Calculated properties

At the r²SCAN+SOC level, TiSnS4 [P21/c] shows a density of states within about 0.4 eV of the Fermi energy of 0.304 states/eV per atom.